Calculated properties

crystal, space group, case, functional, remark, result
antipolar Pbca Hf0.5Zr0.5O2 co-doped with 6.25% Y on the cation sublattice and 3.12% H on the anion sublattice, -, "zero stress, one Hf15Zr15Y2O62H2 special quasirandom structure (SQS)", r²SCAN+rVV10, not checked against measurements, smallest pseudocubic lattice constant 5.025 Å; intermediate-length cell edge in the pseudocubic setting 5.085 Å; longest edge of the pseudocubic cell 5.249 Å
ligand redistribution Ti(CH3)3F(g) + Al(CH3)3(g) → Ti(CH3)4(g) + Al(CH3)2F(g), -, -, r²SCAN-D4//ωB97X-D3(BJ), not checked against measurements, heat of reaction ΔH at 298 K 33.1 kJ mol⁻¹
bare β-phase Ga2O3 (010) surface, -, "reaction TiCl4 → TiCl3* + Cl* (dissociative adsorption), surface cell area 1.37 nm²", ωB97M-V//r²SCAN+rVV10, r2SCAN+rVV10 missed its lab check on barriers; a higher saddle may lie on the way; a lower path may exist; other bonds change too; the saddle covers only a later part of the step; the saddle covers only part of the step, "E_a,rev 0.58 eV"
gaseous Mg(CF3)2, -, name: bis(trifluoromethyl)magnesium, binary-encounter-Bethe (BEB) theory on Hartree-Fock orbitals with an ωB97M-V threshold, this method missed its lab check; its ionization threshold is unsure, maximum total ionisation cross section by electron impact 10.6 Å²
Si2H6* → 2 SiH3* at the Si-terminated tetragonal MoSi2(112) surface covered beforehand by 16.9 F per square nanometre, -, 1.24 nm² surface supercell, r²SCAN+rVV10//rev-vdW-DF2, "the same calculation in rev-vdW-DF2 missed its lab check on clean surfaces' barriers; the layer has a lower arrangement that the search missed; the surface itself rearranges; the layer rearranges into a higher form than its reference, and a lower one may exist; may include a further rebuilding of the surface; only an estimate, as no saddle converged", TS energy vs. gas-phase reactant 3.97 eV
gaseous CoF3, -, name: cobalt trifluoride, binary-encounter-Bethe (BEB) theory on G0W0 levels//ωB97X-D3(BJ), not checked against measurements, total ionisation cross section σ_ion for 200 eV electrons 6.35 Å²; total ionisation cross section σ_ion for 500 eV electrons 4.42 Å²; total ionisation cross section σ_ion for 1000 eV electrons 2.89 Å²
cubic C (carbon), "Fd-3m, no. 227", "Na_C, N↑ − N↓ equivalent to 2 μB at q = +1 and 3 μB at q = 0, higher-lying local minimum at q = +1", r2SCAN, may be a broken-symmetry spin state; such energies were too low in their lab check, "photon energy of vertical emission on electron capture at charge +1, if radiative 3.33 eV; vertical absorption energy for exciting an electron from the defect at charge 0 to the conduction band 3.44 eV; vertical PL energy, valence band hole captured by the defect at q = 0 0.92 eV; Franck-Condon photoionization energy for hole release from charge +1 1.02 eV"
monoclinic hafnium(IV) oxide, -, "Pd_Hf, charge +1, spin 1/2, about C1 symmetry, nucleus: O with 1 Pd at 1.97 Å and 3 Hf at 2.16 to 2.30 Å, 3.97 Å from the atom with the most spin", HSE06, -, isotropic hyperfine interaction with the oxygen-17 nucleus 4.17 MHz; anisotropic ¹⁷O hyperfine coupling constant b (A∥ = a + 2b) 2.83 MHz; ¹⁷O quadrupolar coupling constant C_Q -7.40 MHz; η_Q 0.11; spin-up minus spin-down electron count in the atom's Voronoi cell -0.010 electrons; s-projected spin magnetization within the atom's PAW sphere -0.001 electrons
hydroxylated α-Al2O3(0001) surface with 15.3 bridging OH groups per nm², -, "band of the antisymmetric deformation of CH3 bonded to Si (6 modes per cell) at the reacting site before the step O-SiMe3* + Al2Me6 → O-Al2Me5* + SiMe4 (earlier: SiMe3(NMe2) binds at O-H and loses NMe2 as HNMe2), 1.4 nm² supercell", r²SCAN+rVV10, such values missed their lab check in r2SCAN+rVV10, intensity-weighted average harmonic wavenumber 1484 1/cm; harmonic band position after H → D exchange 1071 1/cm
Ga-Zn-O in the amorphous phase (Ga:Zn at. ratio 1:1), -, "Zn atom (with a share of the trapped electrons; neighbours O at 1.96, 2.08 and 2.09 Å; nearest metal Zn at 2.39 Å; 1.78 Å from the defect) at an O vacancy holding one H (charge -1; as H on metal; the missing O was bonded to 1 Ga and 3 Zn; nearest metals Zn at 1.7 Å, Ga at 1.7 Å, Zn at 1.8 Å, Zn at 2.1 Å and Zn at 3.7 Å)", r2SCAN, such values missed their lab check; a learned potential made the glass; it may ionize in a larger cell; metals trap two of the electrons, ⁶⁷Zn C_Q -20.5 MHz; asymmetry parameter η of the electric field gradient tensor 0.09
Ga-Zn-O in the amorphous phase (Ga:Zn at. ratio 1:5), -, "11 O atoms (those within 4 Å of the defect) at an O vacancy holding one H (charge +1; as H on metal; the missing O was bonded to 5 Zn; nearest metals Zn at 2.1 Å, Zn at 2.1 Å, Zn at 2.4 Å, Zn at 2.4 Å and Zn at 2.8 Å)", r2SCAN, "not checked against measurements; a learned potential made the glass; without the cell's charged background, about 0.2 eV higher per unit of positive charge", mean initial-state O 1s core-level shift (CLS) in binding energy vs. the same atoms without the defect 0.22 eV
monoclinic ZrO2, P21/c, "Al on Zr's site, charge -1", HSE06, -, d(Al–O) for the 4th–5th nearest O atoms 2.04 Å; k_stretch(Al–O) for the 4th–5th nearest O -1.1 eV/Å²; bond-stretching force constant k between Al and its 6th closest O atom -3.6 eV/Å²
cubic yttrium sesquioxide, "Ia-3, no. 206", "Ti_Y, charge +2, spin 1/2, on the Y site with 6 O at a mean 2.28 Å, about C1 symmetry, nucleus: O with 4 Y at 2.21 to 2.38 Å, 2.75 Å from the atom with the most spin", r²SCAN on HSE06 geometries, "the sign means little, as η is near 1", ¹⁷O quadrupolar coupling constant C_Q -1.71 MHz
"Hf/Pd(111) (single adatom, B step, triangular microfacet)", -, -, transition-state theory on PBEsol, "the same calculation in r2SCAN+rVV10 missed its lab check on barriers; the adatom is metastable, as it's lower once it enters or rearranges the surface; a lower route may have been missed; the program warned about an electronic state", "hopping rate per path along the step edge, at its foot, at 25 °C 31000 s⁻¹; hopping rate per path along the step edge, at its foot, at 100 °C 1.1e+06 s⁻¹; hopping rate per path along the step edge, at its foot, at 250 °C 6.5e+07 s⁻¹; hopping rate per path along the step edge, at its foot, at 400 °C 6.2e+08 s⁻¹"
Si (elemental silicon), -, "S_Si-Cl_i, charge-state-specific ground-state geometry", DD-r²SCAN, -, "lowest principal value of the defect elastic dipole, q = +1, Fermi energy at the valence-band maximum (expansion positive) 0.4 eV; intermediate principal component of the defect elastic dipole in charge state +1, Fermi energy at the valence-band maximum, positive for a defect that expands the host 0.4 eV; largest principal value of the elastic dipole tensor in charge state +1 with the Fermi level at the VBM (positive for lattice expansion) 32.8 eV"
slab of GaP(001)-2×2 with an adlayer of H atoms, -, "reaction Zn(C2H5)2(g) + H* → ZnC2H5* + C2H6(g) (exchange with a surface group; the molecule's C atom bonds to the surface group's H atom, and the rest of the molecule stays on the surface) at a surface P atom, H coverage of one per dimer, A = 1.18 nm²", RPBE//r²SCAN+rVV10, not checked against measurements, "reactant E_ad (negative for exothermic adsorption) 0.47 eV; energy of reaction ΔE_r (reactants and products both separated) -1.11 eV; net energy change for adsorption plus surface reaction, starting from separated reactants and excluding product desorption -0.70 eV; ΔE_des (gaseous product) -0.41 eV"
AlN (aluminium nitride), -, "Mo_Al, charge 0, spin 1/2, about Cs symmetry, nucleus: N with 3 Al at 1.87 Å and 1 Mo at 2.22 Å, 2.22 Å from the atom with the most spin", PBEsol on HSE06 geometries, the ground state is unsure, isotropic ¹⁴N hfcc -2.27 MHz; axial part b of the ¹⁴N hyperfine interaction (A∥ = a_iso + 2b) 1.33 MHz; quadrupolar coupling constant C_Q for nitrogen-14 0.98 MHz; spin-up minus spin-down electron count in the atom's Voronoi cell 0.028 electrons
monoclinic Al7BN8, "Cm, no. 8", "Fe_i, atomically ordered alloy", HSE06, -, nearest-neighbor Fe-N distance (charge state +3) 1.84 Å; nearest-neighbor Fe-N distance (charge state +2) 1.86 Å; nearest-neighbor Fe-N distance (charge state +1) 1.86 Å; nearest-neighbor Fe-B distance (charge state 0) 1.68 Å; nearest-neighbor Fe-B distance (charge state -1) 1.74 Å; nearest-neighbor Fe-B distance (charge state -2) 1.81 Å
sublimation 1/2 Mg2(C8H11N2)2(tBu)2(s) → MgC12H20N2(g) (C8H11N2 has SMILES CC(C)N=Cc1ccc[n-]1), -, "crystalline molecular solid, P-1 symmetry, primitive-cell Z = 1", r²SCAN+rVV10//rev-vdW-DF2, the same calculation in rev-vdW-DF2 missed its lab check on differences between like compounds, E_sub (no ZPE or thermal corrections) 153.6 kJ mol⁻¹; latent heat of sublimation at 298 K 149.4 kJ mol⁻¹
Ga-Zn-O in the amorphous phase (Ga:Zn at. ratio 1:2), -, "O atom (bonded to 2 Ga and 1 Zn at 1.81 to 2.01 Å), melt-quench model no. 3, without defects", LAK on r²SCAN geometries, "such values missed their lab check; a learned potential made the glass; the sign means little, as η is near 1", ¹⁷O QCC (C_Q) 5.27 MHz
Ti(N(CH3)2)2Cl2 adsorbed on the mixed Si/Ti-terminated (0001) surface of Ti5Si3, -, -, RPBE//rev-vdW-DF2, the same calculation in rev-vdW-DF2 missed its lab check, "ΔE_ads (negative for stable adsorption) -1.18 eV; formation energy relative to Ti(s), CH4(g), NH3(g), HCl(g) and H2(g) -0.14 eV"
orthorhombic Ni2Si (dinickel silicide), "Pnma, no. 62", Cr_Si, r2SCAN, not checked against measurements, solution energy of Cr relative to bulk Cr and bulk Si 2.02 eV
monoclinic InGaZnO4 (indium gallium zinc oxide), "P2/m, no. 10", "Sn_Ga-V_Ga, ordered cation arrangement, net magnetization 1 μB (q = +1), 2 μB (q = 0), local-minimum rather than ground-state structure for q = +1", DD-r²SCAN, "may be a broken-symmetry spin state; one charge is never the lowest (negative U); the spin is unsure; such barriers missed their lab check, and real ones can be far lower", Marcus barrier for hole capture in charge state 0 0.01 eV
Ge (germanium), -, "F_i-O_i, at the measured lattice, charge -1, Cs symmetry, local vibrational mode: the highest of 2, an asymmetric Ge-O-Ge stretch", r2SCAN, the cell may be too small, fraction of the mode's kinetic energy localized on the defect's O atom 0.91; higher of the kinetic energy distribution (KED) fractions for the 2 germanium atoms 1.78 Å from the defect's oxygen 0.05; lower of the kinetic energy distribution (KED) fractions for the 2 germanium atoms 1.78 Å from the defect's oxygen 0.04; angle between ⟨111⟩ and the displacement of the defect O atom 3 °
gaseous B(OMe)3, -, name: trimethoxyborane, binary-encounter-Bethe (BEB) theory on G0W0 levels//ωB97X-D3(BJ), not checked against measurements, electron energy at the peak of the ionisation cross section 84 eV
oxygen vacancy in 1:4:1 amorphous In-Ga-Zn oxide (In:Ga:Zn cation ratio), -, "N = 174 atoms, sample 3", HSE06 (relaxed in HSE06) + transition-state theory with r²SCAN prefactors, a learned potential made the glass; not checked against measurements, "log10 D_0 (cm²/s), q = +2, 100–400 °C -0.5"
diffusion of the pair of substitutional Ti and a vacancy on Al sites along the Σ5 (310)[001] symmetric tilt grain boundary in L12 Al3Sc, -, -, PBEsol, not checked against measurements, ΔE_m ([001]) 1.76 eV; ΔE_m ([1-30]) 3.27 eV
Ga3AlP4, P-43m, "Ru on Al's site, an ordered alloy", r²SCAN with HSE06 band edges, -, highest stable charge state 1 e
a (001) superlattice of anatase TiO2 and GeO2, -, "2 and 1 cation planes in turn, stress-free, space group C2/c, the ideal anatase cell's axes a ≤ b", PBEsol on r²SCAN+rVV10 geometries, not checked against measurements, mean Z*_aa(Ti) 6.20 e; mean Born charge of titanium in the b direction 6.20 e; Born effective charge along c averaged over all Ti ions 5.17 e; mean Z*_aa(Ge) 4.22 e; mean Born charge of germanium in the b direction 4.22 e; Born effective charge along c averaged over all Ge ions 4.61 e
reaction Al(dmap)(CH3)2* → Al(CH3)2* + dmap* on Cu(111), -, dmap: 1-dimethylamino-2-propoxide, r²SCAN+rVV10//rev-vdW-DF2, the same calculation in rev-vdW-DF2 missed its lab check; DFT didn't follow the whole path, forward activation barrier from the adsorbed reactant 0.91 eV; TS energy vs. gas-phase reactant -0.33 eV
In-Zn-O in the amorphous phase (In:Zn at. ratio 1:3), -, "O atom (bonded to 1 In and 3 Zn; 3.15 Å from the defect) at an O vacancy (charge +2; the missing O was bonded to 1 In and 3 Zn; nearest metals Zn at 2.2 Å, Zn at 2.4 Å, Zn at 2.4 Å, In at 2.6 Å and Zn at 3.1 Å)", r2SCAN, such values missed their lab check; a learned potential made the glass, ¹⁷O QCC (C_Q) 2.70 MHz; asymmetry parameter η of the electric field gradient tensor 0.85
oxygen vacancy (V_O) close to the interface between amorphous HfO2 and amorphous SiO2 (model 2), -, "5.4 Å into the amorphous HfO2 from interface 1, total charge 0, reaction: among the atoms of the O vacancy + H2, a step that breaks Hf-H, Hf-H, Hf-H and Hf-O and forms Hf-H, Hf-H, Hf-O, Hf-H and Hf-O", r²SCAN+rVV10, one path at one site in one model; not checked against measurements, ΔE = E_final − E_initial -0.03 eV